First-principles data

Within HSE06 hybrid DFT, NaBaAgVSe4 (space group No. 82) is found to have a net magnetization of 0.12 μB/atom.
Within DFT (PBEsol), La2MnFeO6 (space group No. 148) is found to have a net magnetization of 0.70 μB/atom.
Within r2SCAN meta-GGA, VFe4Pd (space group No. 216) (remark: doubtful) is found to have a net magnetization of 1.36 μB/atom.
Ra2LaRuO6 (space group No. 225) was studied in r2SCAN meta-GGA (remark: not the ground state), where its net magnetization equals 0.30 μB/atom.
Sc4HfTaCo6 (space group No. 139) was studied in DFT (PBEsol), where its net magnetization equals 0.21 μB/atom.
VPt3 (space group No. 221) (+1% axial strain in the [111] direction) was studied in DFT (PBEsol) (remark: doubtful), where its net magnetization equals 0.31 μB/atom. Measurements on unstrained VPt3 (Cu3Au type, Pm-3m) find a saturation moment per atom of 0.0253 μB (atomically ordered).
Ni2CuZn (space group No. 12) was studied in LDA (VWN), where its net magnetization equals 0.00 μB/atom.
Ti6CN5 (space group R32) was studied in r2SCAN meta-GGA, where its net magnetization equals 0.28 μB/atom.
Co4AlIn2Ge (space group Pmmm) (+3% biaxial strain in the (001) plane) was studied in DFT (PBEsol), where its net magnetization equals 0.24 μB/atom.
Within DFT-LDA, Sc2Mn3RuSi4 (space group No. 21) is found to have a net magnetization of 0.66 μB/atom.
Fe3Al2Ge (space group No. 164) (constrained to the Fe3Al2Si lattice) was studied in DFT (PBEsol), where its net magnetization equals 0.15 μB/atom.
YMn2Ge2 (space group No. 139) was studied in DFT (PBEsol), where its net magnetization equals 0.76 μB/atom.
Pb2Fe2OS2F2 (space group No. 139) (4 GPa) was studied in DFT (PBEsol) (remark: doubtful: two programs disagree under PBEsol), where its net magnetization equals 0.72 μB/atom.
Within r²SCAN+rVV10, TiNbMn2 (space group No. 123) is found to have a net magnetization of 0.15 μB/atom.
Within HSE06 hybrid DFT, VAu2 (space group No. 63) is found to have a net magnetization of 0.00 μB/atom.
NiRhF6 (space group R-3) (on the lattice of ZnRhF6) was studied in r2SCAN meta-GGA, where its net magnetization equals 0.38 μB/atom.
VFeSb (space group P63/mmc) (+3% uniaxial strain along [1-100], other dimensions held) was studied in MS-PBEl (remark: doubtful), where its net magnetization equals 0.54 μB/atom.
Sc2TiAl (space group No. 225) was studied in HSE06 hybrid DFT, where its net magnetization equals 1.02 μB/atom.
Within DFT-LDA, V5Fe (space group No. 123) (constrained to the Ta5Fe lattice) (remark: doubtful) is found to have a net magnetization of 0.01 μB/atom.
CePdSb (space group No. 194) was studied in PBEsol+SOC, where its net magnetization equals 0.32 μB/atom. As measured, CePdSb (hexagonal) has a saturation moment per atom of 0.4 μB (4.2 K, magnetization isotherm).
Within r²SCAN+SOC, CoPdCu2N (space group No. 123) ((001) in-plane biaxial strain of -4.5%, no out-of-plane cell relaxation) is found to have a net magnetization of 0.33 μB/atom.
Within r²SCAN+SOC, CoPdNi2N (space group P4/mmm) is found to have a net magnetization of 0.66 μB/atom.
Within WC, BaMnGe (space group No. 129) (4 GPa) is found to have a net magnetization of 0.76 μB/atom.
NiPt5Fe2 (space group I4/mmm) (-1.2% biaxial strain in the (001) plane) was studied in DFT (PBEsol), where its net magnetization equals 1.09 μB/atom.
Ta3CrRu4 (space group Im-3m) was studied in WC, where its net magnetization equals 0.49 μB/atom.
Mg3MnO4 (space group No. 221) was studied in r2SCAN meta-GGA, where its net magnetization equals 0.00 μB/atom.
Zr2TiPd2In3 (space group No. 38) was studied in HSE03, where its net magnetization equals 0.02 μB/atom.
Within DFT (PBEsol), LiCeS2 (space group No. 166) is found to have a net magnetization of 0.25 μB/atom.
PbRuTeO6 (space group P312) was studied in vdW-DF2, where its net magnetization equals 0.22 μB/atom.
CoNi3Fe2 (space group No. 10) was studied in HISS (remark: doubtful: it relaxed to a cell whose proportions differ from the given one's by over 8%), where its net magnetization equals 1.88 μB/atom.
Within r2SCAN meta-GGA, PbMn2O6 (space group No. 162) (remark: not the ground state) is found to have a net magnetization of 0.67 μB/atom.
Within r2SCAN meta-GGA, TiAgCuSn (space group No. 216) (constrained to the TiRhCuSn lattice) (remark: doubtful) is found to have a net magnetization of 0.05 μB/atom.